Simulation summary

* Sn₃Ge₆Si in #160, biaxial ε∥ = +0.5%, (0001) plane: DFT (PBEsol) atomic volume 26.2 Å^3/atom
* ScInTiSiO₇ in #1: DFT (LDA) atomic volume 12.2 Å^3/atom
* SrPbHf₂O₆ in #38: DFT (PBEsol) atomic volume 13.7 Å^3/atom
* La₂RuAlO₆ in #123, under 5 GPa: PET-OMat-S (machine-learned potential) atomic volume 11.5 Å^3/atom
* HfTi₃Si₄ in #47: DFT (PBEsol) atomic volume 14.9 Å^3/atom
* SnGe in #186, -2.4% [0001] uniaxial strain: MACE-MPA-0 (machine-learned potential) atomic volume 28.3 Å^3/atom
* VNbC₂ in #187, biaxial ε∥ = -2%, (0001) plane: DFT (PBEsol) atomic volume 9.7 Å^3/atom
* Ti₃NbCo₈ in #160, biaxial ε∥ = +1.5%, (112̄0) plane: MACE-MPA-0 (machine-learned potential) atomic volume 12.8 Å^3/atom
* PtPdSi₂ in #11, biaxial ε∥ = -2%, (010) plane: PET-OMat-S (machine-learned potential) atomic volume 15.0 Å^3/atom
* stannite Cu₂CdSnS₄ in #121: SevenNet-l3i5+D3(BJ) (machine-learned potential) atomic volume 20.9 Å^3/atom
* inverse spinel MgIn₂O₄ in #74: SevenNet-0+D3(BJ) (machine-learned potential) atomic volume 12.8 Å^3/atom
* Nb₂WMoS₈ in #187, +0.5% [112̄0] uniaxial strain: GFN1-xTB (tight binding) (remark: doubtful: it relaxed to a cell whose proportions differ from the given one's by over 8%) atomic volume 16.9 Å^3/atom